DFT results

Measurements on undoped CdAl2S4 (tetragonal, I-4) find a band gap of 4.2 eV (approximate). A neutral S vacancy in defect chalcopyrite CdAl2S4 (I-4) (35-atom cell) was studied in HSE06@PBE, where its calculated widest gap near the Fermi level equals 3.018 eV and its calculated gap between filled and empty levels equals 3.018 eV.

A (111) film of Cr (about 11 Å thick, with Co for the outermost Cr) was studied in rVV10, where its net magnetic moment equals 0.19 μB/atom.

YSc2F9 (P-3m1, trigonal) was studied in LDA (remark: doubtful), where its hole mass (harmonic mean over directions) equals 3.727 m_e.

Within HSEsol, an atomically thin sheet of chromium(III) chloride (CrCl3) is found to have a calculated band gap of 4.03 eV.

The (11-20) face of wurtzite boron phosphide (film thickness 7.9 Å) was studied in RPBE (remark: doubtful: it includes the strain energy of another functional's geometry), where its surface energy equals 1.54 J/m2.

Within PBE0, ZnSnSbP (Cc, monoclinic) is found to have a calculated band gap of 1.58 eV.

Si4Ge3Sn (P3m1) was studied in SCAN, where its density of states within about 0.4 eV of the Fermi level equals 0.081 states/eV per atom.

Mg3ICl5 (P31m, trigonal) was studied in rev-vdW-DF2, where its bulk modulus equals 19 GPa.

Within r2SCAN, the point defect V_Al^{0} in Al2Cu (P-3m1, trigonal) (supercell of 27 atoms, under copper-rich conditions) (remark: doubtful) is found to have a formation energy of 1.14 eV.

The (110) surface of MgWO4 (I41/amd) (9.5 Å film) was studied in PBE0@PBE, where its electron affinity equals 2.48 eV.

The (10-10) face of wurtzite silicon carbide (film thickness: 5.4 Å, termination: H) was studied in HSE06@PBE, where its ionization energy equals 5.69 eV.

A sheet of InTe was studied in PBE, where its ionization energy equals 5.46 eV.

Within r2SCAN, Cu substituting for Hg in HgZn3S4 (P-4m2) (under +1.2% of biaxial strain in the (001) plane (on the ordered crystal's own axes), 1 in 4) is found to have a substitution energy of 0.26 eV.

Within PBEsol, the (110) face of zincblende aluminum phosphide (film thickness 17.5 Å) is found to have an electron affinity of 4.63 eV.

Within MACE-MPA-0 (machine-learned potential), the point defect Si_Ti^{0} in TiSi4C5 (R3m, rhombohedral) (40-atom cell, chemical potentials of the pure elements) is found to have a formation energy of 0.08 eV.

The (110) face of RhPtAl2 (P4/mmm, tetragonal) (film thickness 11.0 Å) was studied in PBEsol, where its work function equals 4.89 eV.